Calculated properties

* freestanding anatase-phase (I41/amd) TiO2 nanosheet with (112) faces and 6 cation layers, after adsorption of 2 H2O per 29 Å² on each of the two surfaces: HSE06 on r2SCAN+rVV10 geometries (remark: not checked against measurements; sensitive to the arrangement of H; the k-mesh can miss a band edge) χ (bulk CBM, two-surface average) 3.63 eV
* clean Mo(110) surface, H2 adsorbed on a full inhibitor layer of benzaldehyde (bound by benzaldehyde → C7H5O* + ½ H2; 2.0 per nm²), slab cell with a surface area of 1.54 nm²: r2SCAN+rVV10 minimum interatomic distance between H of the adsorbed molecule and Mo of the substrate surface 1.86 Å, max. intramolecular H-H elongation (adsorbed vs. gas phase) 20 %, Q_Bader(adsorbate) -0.18 e
* Rh2Si (space group Pnma), (001) top surface, current along [010], single crystal with fully diffuse surfaces: r2SCAN + a Boltzmann size-effect model (remark: not checked against measurements; its bulk resistivity comes from a calculation that missed its lab check) 295 K resistivity of a square nanowire, 5 nm × 5 nm cross-section 98.6 micro-ohm cm, 295 K resistivity of a square nanowire, 10 nm × 10 nm cross-section 80.2 micro-ohm cm, 295 K resistivity of a square nanowire, 20 nm × 20 nm cross-section 71.4 micro-ohm cm
* polar Pca2₁ phase of ZrO2 with 18.8 cat.% Tm and compensating vacancies on 4.69% of O sites, cell and ions relaxed to zero stress, single Zr26Tm6O61 SQS cell: DFT-LDA (remark: the polar phase is strongly distorted) mean static dielectric constant at fixed strain 29.0, static dielectric constant along the long a axis at fixed strain 24.7, b-axis static k value at fixed strain 25.9, low-frequency dielectric constant along [001], the polar axis, at constant strain 36.4
* WOCl4 on beta-Si3N4 (0001) having 6.0 NH2/nm² plus 6.0 NH/nm², adsorbed without dissociation, 0.67/nm²: RPBE-D3//r2SCAN+rVV10 (remark: not checked against measurements; the gap nearly closes, so it's sensitive to the cell and method) adsorption energy, defined as E(adsorbate/surface) − E(surface) − E(free adsorbate) -1.25 eV
* TaCl4* + NH2* formation from Ta(NH2)Cl4* on the (10-11) plane of ε-TaN with a terminating N layer: harmonic transition-state theory on rev-vdW-DF2 (remark: this method missed its lab check on barriers) base-10 logarithm of the per-site reverse rate constant in s⁻¹ at 300 °C and unit coverages 1.1
* borophosphosilicate glass with three B and two P to 14 Si (modelled as Si28B6P4O75), one Xe atom, at one cell's bottleneck, in a ring of 7 Si, 1 B and 8 O atoms, centred 1.62 Å from the nearest atom of the undisturbed glass, closest contact Xe to B 2.68 Å, at the transition state: r2SCAN+rVV10 (remark: the glass is a bond-switching model) net atomic charge on Xe (Bader) 0.08 e, displacement of the most displaced atom of the amorphous host 1.95 Å, host strain energy 1.75 eV, residual strain energy after gas removal 0.14 eV
* polar dissociation of an isolated HfCl(OH) molecule to HfCl⁺ and OH⁻ by electron impact: r2SCAN-D4//ωB97X-D3(BJ) (remark: not checked against measurements; the spin-orbit correction may lower a closed shell slightly too much) 0 K thermochemical limit for the reaction 11.00 eV
* polar orthorhombic (Pca21) ZrO2 with Sc on 12.5% of the cation sites and Ta on 12.5% of the cation sites, stress-free, one quasi-random Zr24Sc4Ta4O64 cell, single domain, axis 1 the long one and 3 along the polarization as counted from fluorite: r2SCAN+rVV10 clamped-ion piezoelectric constant e33 0.66 C/m2, ion-relaxation contribution to e33 -2.31 C/m2, C33 at fixed internal atomic coordinates 430 GPa
* NiCl(PH3)⁺ formation from gas-phase NiCl2(PH3) (e⁻ + NiCl2(PH3) → NiCl(PH3)⁺ + Cl + 2e⁻): ωB97M-V//ωB97X-D3(BJ) (remark: not checked against measurements) 0 K thermochemical limit for the reaction 11.20 eV
* amorphous In-Ga-Zn-O (In:Ga:Zn = 3:1:2), O atom (of a hydroxyl; neighbours In at 2.17 Å (which has 5 O), In at 2.29 Å (5 O), In at 2.38 Å (5 O); H at 0.972 Å; 0.97 Å from the defect) at an O vacancy holding two H (charge +2; as one H on metal and a hydroxyl; the missing O was bonded to 4 In; nearest metals In at 2.0 Å, In at 2.2 Å, In at 2.3 Å, In at 2.5 Å and Ga at 3.5 Å): LAK on r2SCAN geometries (remark: such values missed their lab check; a learned potential made the glass; includes a lasting rearrangement of the glass) NQCC C_Q for ¹⁷O -6.25 MHz, quadrupolar asymmetry 0.31
* hafnium-doped β-Ga2O3 (C2/m) at a doping level of 9.5×10²⁰ cm⁻³ (2.5% of the gallium sites), neutral dopant in a periodic supercell, site coordinated by 6 O, undoped r2SCAN lattice parameters, without SOC: HSE06 on r2SCAN geometries (remark: this method missed its lab check) Fermi energy EF above the valence-band maximum (VBM) 5.168 eV, increase in the optical absorption threshold energy 1.031 eV, optical effective mass of electrons m*_opt 0.410 mₑ, unscreened plasma energy ħω_p 1.79 eV